crystal; system; method; remark; activation energy Ea (reference: reactants adsorbed separately) [eV]
hydrogen abstraction from CH3OH* by acac*, yielding CH3O* and Hacac*, on Rh(211); Hacac: acetylacetone (enol), acac: acetylacetonate; rev-vdW-DF2; this method missed its lab check; 0.34
the reaction CH3C(CH2)CH3* + O* → CH3C(CH2)CH2* + OH* on Mo(321); -; rev-vdW-DF2; this method missed its lab check; 1.12
the reaction CoCl2* + SiCl3* → CoCl* + SiCl4* on Co/Si-terminated CoSi(100); -; optB88-vdW//rev-vdW-DF2; "the same calculation in rev-vdW-DF2 missed its lab check; the top lies below the separated reactants or products"; 1.26
the reaction CCHCH2CCCH2CH2CO* + O* → CCHCHCCCH2CH2CO* + OH* on Ru(0001); -; optB88-vdW//rev-vdW-DF2; the same calculation in rev-vdW-DF2 missed its lab check; 1.52